Calculated properties

otherwise H-covered 4H-SiC(000-1), reaction SiCl2(g) + CH3* → CH2(SiHCl2)* (insertion in a surface bond) at a surface C atom, a neighbouring C bears H, 0.98 nm² cell by r2SCAN+rVV10 -> bond distance of the new Si-C bond in the product state 1.87 Å, bond distance of the new Si-H bond in the product state 1.47 Å